Simulation summary

| Formula | Symmetry | System | Functional | Remark | Formation energy relative to that of off-center Cl on Ti's site [eV] |
|---|---|---|---|---|---|
| TiSi$_2$ | Fddd | Cl on Si's site near Si on Ti's site, lattice parameters ordered a < b < c | DFT (PBEsol) | not checked against measurements | -0.65 |